cubic Ca3I3P (space group #214) / r2SCAN / formation energy per atom: -1.76 eV/atom